Computed values

Zn2SO in Pm / N12 / average volume per atom 15.1 Å³ per atom
Sc3As2S in Immm, at 5 GPa / PET-MAD-S 1.6 (machine-learned potential) / average volume per atom 18.6 Å³ per atom
chalcopyrite BeGeN₂, (001) plane strained biaxially by +2.4% / TM / average volume per atom 9.4 Å³ per atom
CdCo3Al2 in P4/mmm / SCAN / average volume per atom 12.2 Å³ per atom